- orthorhombic Mg2Hf3ZrIn2 [Fmmm, no. 69]: DFT (PBEsol) compression modulus 92 GPa
- CaAg2SnS4 [I-42m]: DFT (PBEsol) compression modulus 53 GPa
- tetragonal MgZr3Co2 [P4/mmm, no. 123]: hybrid DFT (HSE06) average DOS within approximately ±0.2 eV of the Fermi level 0.524 states/eV per atom, spin polarization near the Fermi level 6.87 %, largest single-site spin moment (m_max) 1.680 Bohr magnetons
- trigonal ordered Sn0.5Ge0.5Se [P3m1, no. 156], neutral V(Se) center (site 3 of 6), pure-element reservoirs, 36-atom supercell: hybrid DFT (HSE06) (remark: doubtful: it includes the strain energy of another functional's geometry) energy of formation 2.11 eV
- monoclinic Sn4Hg2SeS2Te3 [Pm, no. 6]: DFT (r2SCAN) electron effective mass 0.16 m_0
- monoclinic InAl3P3As [C2, no. 5], neutral V(In) center, pure-element reservoirs, 48-atom supercell: vdW-DF-cx (remark: doubtful: it includes the strain energy of another functional's geometry) energy of formation 2.57 eV
- orthorhombic LaScO3 [Pnma, no. 62], P(O) center (4-fold site), substitution level 1/24: r2SCAN+D3(BJ) ΔE_sub 7.95 eV
- Zn4SSe2Te [R3m], (11-20) surface, 10.0 Å film: r2SCAN+D3(BJ) calculated band gap 2.15 eV